{"formula": "tetragonal Mg2Ti3Fe2", "sg": "I4/mmm", "xc": "r²SCAN", "remark": "the magnetic order is undecided", "maximum local moment m_max [Bohr magnetons]": 1.71, "magnetization [T]": 0.08, "unsigned degree of spin polarisation at E_F [%]": 1}
{"formula": "rhombohedral Sr2ScHf2ON4", "sg": "R3m", "xc": "r²SCAN", "net spin moment [μB per atom]": 0.0}
{"formula": "Ba3BeV4(PO4)8", "sg": "P1", "xc": "r2SCAN+U", "volume [A^3/atom]": 13}
{"formula": "monoclinic ordered CsTe0.75Se0.25", "sg": "P2/m", "xc": "r2SCAN+rVV10", "calculated density [g/cm3]": 4.88, "energy relative to the most stable decomposition products [meV atom⁻¹]": 7, "cohesive energy of the solid [eV/atom]": 2.78}